Computed values

LaNbO3(TeO3) [No. 2]; HSE06; calculated band gap: 4.8 eV
pyrite-type SnN2; r2SCAN; calculated band gap: 1.6 eV